1. ordered Ga0.5Al0.5N (P3m1), under biaxial strain of +1% in the (0001) plane, other dimensions fixed: PBEsol energy relative to the unstrained structure 3.179 meV atom⁻¹, mean in-plane stress (negative in compression) 4.749 GPa
2. La2AuCoSb4 (P-4m2), +1.5% biaxial strain in the (001) plane: LDA average volume per atom 24 Å³ per atom
3. PbMnF5 (C2/c): PBE+U average volume per atom 17 Å³ per atom
4. hexagonal diamond (C), at 6 GPa: PBE0@PBE computed VBM–CBM gap 4.9 eV [experiment: C (diamond, Fd-3m) at ambient pressure: band gap 5.5 eV (bulk)]
5. ordered Si0.125Ge0.875 (P3m1): PBEsol average volume per atom 22 Å³ per atom
6. 4H-Si: rSCAN CBM effective mass 0.30 m₀ [experiment: Si (phase not stated): electron mass 0.19 m_e (lowest value of the anisotropic mass)]
7. Fe6PtAu (P4/mmm): EAM (force field) average volume per atom 12 Å³ per atom
8. Ta5Ge3 (I4/mcm), (001) in-plane biaxial strain of +0.75%: PBE computed VBM–CBM gap 0.0 eV [experiment: unstrained Ta5Ge3 (α, I4/mcm): band gap 0 eV (metallic, no gap)]
9. ordered Ge0.125Si0.875 (R3m), (0001) in-plane biaxial strain of -1.6%: GFN1-xTB (tight binding) computed VBM–CBM gap 0.2 eV
10. NaCrTeS4 (P2/m), uniaxial [010] strain of -1.5%: PBE lattice parameter a 6.437 Å, b 3.639 Å, cell length c 7.289 Å, ρ 3.312 g/cc, mean nearest-neighbor separation 2.528 Å, shortest S–neighbor distance in the first coordination shell 2.438 Å
11. Cu2InGaO4 (Pnnm), (100) in-plane biaxial strain of -1%: PBE energy relative to the unstrained structure 2.476 meV atom⁻¹, mean in-plane stress (negative in compression) -2.965 GPa
12. Ga5AlAs6 (P3m1), uniaxial [1-100] strain of +1.6%: GLLB-SC harmonic mean of the directional hole effective masses 0.081 m₀